We ran r²SCAN on Gd3WO6(BO3) in P6_3 (at 600 kelvin) and found that its lattice thermal conductivity (a) is 1.5 W/(m K), its lattice thermal conductivity (b) is 1.5 W/(m K) and its lattice thermal conductivity (c) is 1.9 W/(m K).
When Ac4O2S3F2 in P-3m1 (at 600 K) is calculated with r²SCAN, the lattice thermal conductivity is 2.1 W/(m K), the isotopically pure lattice thermal conductivity is 2.1 W/(m K), the lattice thermal conductivity in 100 nm grains is 1.7 W/(m K), the lattice thermal diffusivity is 1.2 mm²/s, the isochoric heat capacity is 1.85 MJ/(m³ K) and the heat capacity weighted anharmonic linewidth percent of frequency is 4.5.
Measurements on MgF2 (P42/mnm) find a thermal conductivity of 14.6 W/(m K) (polycrystal, Irtran 1). We ran r²SCAN on MgF2 in Pa-3 (at 300 K) and found that its lattice thermal conductivity is 9.8 W/(m K), its isotopically pure lattice thermal conductivity is 9.9 W/(m K), its lattice thermal conductivity in 100 nm grains is 8.2 W/(m K), its lattice thermal diffusivity is 2.9 mm²/s, its isochoric heat capacity is 3.36 MJ/(m³ K) and its heat capacity weighted anharmonic linewidth percent of frequency is 1.7.
We ran r²SCAN on Cu2ZnSiTe3S in Cm (at 600 kelvin) and found that its lattice thermal conductivity (a) is 2.7 W/(m K), its lattice thermal conductivity (b) is 2.9 W/(m K) and its lattice thermal conductivity (c) is 2.7 W/(m K).